Mn3 O25 P6 Si2 in R-3, No. 148 was studied in r²SCAN+U, where its total magnetic moment per atom equals 0.00 μB/atom.
RbGaO2 in I-42d was studied in HSE06, where its total magnetic moment per atom equals 0.00 μB/atom.
MgTe (magnesium telluride) in P42/mnm, No. 136 was studied in r2SCAN, where its total magnetic moment per atom equals 0.00 μB/atom.
Within HSE06, Y2AlSiSe4 in P-3m1 is found to have a total magnetic moment per atom of 0.00 μB/atom.
Within r²SCANh, Ba1 Nb11 O40 Pd1 Sr8 Tl3 in Pm, No. 6 is found to have a total magnetic moment per atom of 0.00 μB/atom.
Na3Zn4InF12 in Pm was studied in r²SCAN+rVV10, where its total magnetic moment per atom equals 0.00 μB/atom.
Within r²SCAN+rVV10, ordered Ga0.25Al0.75Sb in R3m, No. 160 is found to have a total magnetic moment per atom of 0.00 μB/atom.
Within r2SCAN, DyRuB2 in Pnma (remark: 4f moments left out) is found to have a total magnetic moment per atom of 0.00 μB/atom.
Within r2SCAN, Ac4 Be3 O9 in Amm2, No. 38 is found to have a total magnetic moment per atom of 0.00 μB/atom.
Within r2SCAN, B3 Ga2 Mg1 Ti1 in P-3m1, No. 164 is found to have a total magnetic moment per atom of 0.00 μB/atom.
Ge15 Ni16 Te1 in Pm, No. 6 was studied in r2SCAN, where its total magnetic moment per atom equals 0.00 μB/atom.
Within r2SCAN, Sc2IF5 in Cmmm is found to have a total magnetic moment per atom of 0.00 μB/atom.
Sr2Al2S5 in Cmcm was studied in HSE06, where its total magnetic moment per atom equals 0.00 μB/atom.
Within r²SCAN+rVV10, Bi3 Cu7 Sn6 in R-3m, No. 166 is found to have a total magnetic moment per atom of 0.00 μB/atom.
Within r²SCAN+rVV10, As4 Ga10 Te12 Zn3 in P-43n, No. 218 is found to have a total magnetic moment per atom of 0.00 μB/atom.
Bi1 Gd1 O12 Sc3 Y1 in P1, No. 1 was studied in r2SCAN (remark: the magnetic order is undecided), where its total magnetic moment per atom equals 0.39 μB/atom.